First-principles data

Task: estimate the PBEsol on HSE06 geometries result for Ti on Hf's site in HfO2 (Pca21) (charge +1, spin 1/2, about C1 symmetry, nucleus: O with 3 Hf at 2.05 to 2.16 Å, 2.73 Å from the atom with the most spin) (remark: a lower, rearranged state exists; the electron may be partly the host's own).
Answer: isotropic hyperfine interaction with the oxygen-17 nucleus -4.34 MHz, anisotropic part b of the ¹⁷O hyperfine interaction (A∥ = a_iso + 2b) -9.88 MHz, CQ(¹⁷O) 0.77 MHz and local spin population from Voronoi analysis 0.062 electrons

Task: estimate the r2SCAN+rVV10 result for the reaction O-H* + O-Zr(NEtMe)3* → (O)2Zr(NEtMe)2* + HNEtMe (later ligand exchange; following O-H* + Zr(NEtMe)4 → O-Zr(NEtMe)3* + HNEtMe; the grafted Zr is bonded to one O and two OH of the surface) on hydroxylated α-phase Al2O3(0001) at 15.3 bridging OH per nm² (A_cell = 1.37 nm²).
Answer: E_HOMO − E_vac of the slab before the reaction step -4.56 eV, E_LUMO − E_vac of the slab before reaction -0.84 eV and Δμz per cell at the TS relative to the surface before reaction (z along the outward normal) 0.10 e Å

Task: estimate the HISS result for F on O's site in hexagonal La2O3 (P-3m1) (on the O site with 6 La neighbours at a mean 2.73 Å, net spin 1 μB at charge 0 and 0 μB at charge -1, in a metastable form at charge -1) (remark: such values missed their lab check).
Answer: vertical optical transition energy for electron ionization at q = -1 0.93 eV

Task: estimate the r2SCAN+rVV10 result for the band of the N-H stretch of hydrogen-bonded NH bonded to two Si (the higher in wavenumber of 2 such; one mode per cell) at the reacting site before the step N-H* + N-Hf(NH2)3* → (N)2Hf(NH2)2* + NH3 (earlier: HfCl4 binds at N-H and loses Cl as HCl, then NH3 replaces the grafted group's Cl with NH2, releasing HCl (three times)) on β-Si3N4(0001) with 6.0 NH2/nm² and 6.0 NH/nm² (1.5 nm² per periodic cell) (remark: such values missed their lab check in r2SCAN+rVV10).
Answer: ν̃_harm 3402 cm^-1 and harmonic frequency of the deuterated isotopologue (D replacing H) 2487 cm^-1

Q: What does LAK on r2SCAN geometries give for an O atom (bonded to 2 In and 2 Zn; 3.28 Å from the defect) at an O vacancy holding one H (charge +1; as H on metal; the missing O was bonded to 1 In and 2 Zn; nearest metals Zn at 1.9 Å, In at 1.9 Å, Zn at 2.4 Å, In at 3.4 Å and In at 3.5 Å) in amorphous In-Zn-O with In:Zn = 2:1 (remark: such values missed their lab check; a learned potential made the glass)?
A: The electric quadrupole coupling constant C_Q of the O-17 nucleus is 5.13 MHz.

Task: estimate the r2SCAN+rVV10 result for OH on the unpassivated, W-terminated (0001) surface of WC (molecular adsorption, coverage 1.14 nm⁻²) (remark: at best metastable, as a reacted form is lower in r2SCAN+rVV10).
Answer: Bader charge on the adsorbate (net, positive for electron loss) -0.65 e, Φ(with adsorbate) − Φ(without adsorbate) -0.72 eV and absolute Hirshfeld spin moment of the adsorbate 0.00 μB

Task: estimate the harmonic transition-state theory on rev-vdW-DF2 result for the reaction N2H4* → NH2NH* + H* on Ru(0001) precovered with 5.9 CH3 per nm² (1.02 nm² cell) (remark: this method missed its lab check on clean surfaces' barriers).
Answer: log10 kf(200 °C) in s⁻¹ 7.3, log10 kf(300 °C) in s⁻¹ 8.4, log10 kf(400 °C) in s⁻¹ 9.1 and log10 of the backward rate constant in site⁻¹ s⁻¹ at 300 °C and unit coverages 2.2

Task: estimate the r2SCAN on HSE06 geometries result for the v(Ga)–S(N) pair in GaN (charge 0, spin 1, about C1 symmetry, nucleus: Ga with 4 N at 1.93 to 1.97 Å, 1.93 Å from the atom with the most spin) (remark: the isotropic part lacks core polarization; in a test radical the isotropic part was over 25% off the all-electron value).
Answer: isotropic hf interaction constant a of ⁶⁹Ga -48.8 MHz and axial hyperfine coupling constant b of ⁶⁹Ga (with A∥ = a + 2b) 0.52 MHz

Q: What does r2SCAN+rVV10 give for the etch step (*C)3CH + NF2(g) → (*C)3C• + NHF2(g) (NF2• taking H) on H-passivated diamond(111), one H on each top C atom (A_cell = 0.88 nm²) (remark: its k-points omit Γ, so the gap may be too wide)?
A: The lowest unoccupied eigenvalue of the reacted slab, referenced to the vacuum level, with no gas-phase products present is -1.84 eV.

Q: What does r2SCAN-D4//ωB97X-D3(BJ) give for Ta(CH3)3Cl2 + GeH2 → Ta(GeH2Cl)(CH3)3Cl (insertion, gas phase) (remark: the same calculation in ωB97M-V missed its lab check on transition metals' reaction enthalpies; the bond is only partly broken in the product)?
A: The ΔrH(298 K) is -108.2 kJ/mol.

Task: estimate the TASK on r2SCAN geometries result for In2O3 (Ia-3) doped on O sites at an atomic ratio Se/(Se + O) = 4.17% (1.9×10²¹ cm⁻³) (periodic dopants in the neutral charge state, lattice vectors of the r2SCAN-relaxed undoped host, spin-orbit effects omitted) (remark: not checked against measurements).
Answer: computed mean energy of the second-lowest impurity band in the gap above the valence band edge 0.47 eV, computed onset of the second-lowest impurity band in the band gap above the VBM 0.42 eV, computed upper edge of the second-lowest in-gap impurity band relative to the VBM 0.52 eV, filling fraction of the second-lowest in-gap impurity band 100 %, localisation on Se of the next-to-lowest impurity band in the gap 26 % and percentage of the second-lowest in-gap impurity band on the neighbors of Se 10 %

Q: What does PBEsol give for diffusion of Si along the Σ9 (221)[1-10] symmetric tilt grain boundary of fcc Ir (remark: the same calculation in r2SCAN missed its lab check)?
A: The energy barrier for migration along [1-10] of the pair formed by Si on an Ir site and an Ir vacancy is 1.49 eV, the energy barrier for migration along [11-4] of the pair formed by Si on an Ir site and an Ir vacancy is 1.85 eV, the migration energy of the Si interstitial or interstitialcy along [1-10] is 1.01 eV and the migration energy of the Si interstitial or interstitialcy along [11-4] is 4.11 eV.